At the PBEsol+D3 level, BiMgAsO<sub>4</sub> (Cm) (remark: doubtful: it includes the strain energy of another functional's geometry) shows a formation energy referenced to the C2/m phases of MgBi<sub>2</sub>O<sub>4</sub> and MgAs<sub>2</sub>O<sub>4</sub> of 6.017 meV/atom.